NdOs4As12 (Im-3): theory against experiment

Debye temperature
- calculated, DFT (r2SCAN): 381 K
- expt.: 350 K (filled skutterudite, single crystal, calorimetric, from fit with additional Einstein term, specific heat)